Formula; Space group; Method; Calculated band gap [eV]
CaMg2Te3; P63/mmc; HSE06 hybrid DFT; 2.22
Sc10C4O7; P-1; HSE06 hybrid DFT; 1.04
Mg7MnScGa8Al7O32; P1; HSE06 hybrid DFT; 3.57
Lu3AlS6; Ia-3; r2SCAN meta-GGA; 1.39